First-principles data

We ran r2SCAN with semicore states on a Ga atom (bonded to 5 O at 1.89 to 2.13 Å) in InGaZnO₄ in the amorphous phase (quenched structure 5, no defects) (remark: such values missed their lab check; a learned potential made the glass) and found that its gallium-71 quadrupolar coupling C_Q is -21.6 MHz.